We ran DFT (r2SCAN) on C1 Ge4 Sn1 [I-4m2] (at 1 GPa) and found that its average DOS within approximately ±0.2 eV of the Fermi level is 0.166 states/eV per atom.